organosilicate glass (SiCOH) with 25% of its bridges as Si-CH<sub>2</sub>-Si (Si<sub>32</sub>C<sub>16</sub>O<sub>48</sub>H<sub>32</sub> model), reaction Si-C + H2O → Si-OH + H-C of one molecule with one Si-C bond, one representative 1.86 Å Si–C bond, first shell of attacked Si: 3 O + 1 C, of leaving C: 2 H + 2 Si at 106°, 109° and 117° from the bond, values at the reaction saddle point; r2SCAN+rVV10 (remark: the glass is a bond-switching model); Bader charge of the attacked Si: 3.20 e; Bader charge of the leaving C: -1.32 e; Bader charge of the molecule's O: -1.34 e; Bader charge of the transferred H: 0.45 e
an extra La atom in amorphous Ti37Al27C36, relaxed from the largest voids, mean over sites; r2SCAN (remark: a learned potential made the glass); magnetic moment of La (at the easiest hop's saddle): 0.0 μB; distance from La to its nearest atom (at the easiest hop's saddle): 2.60 Å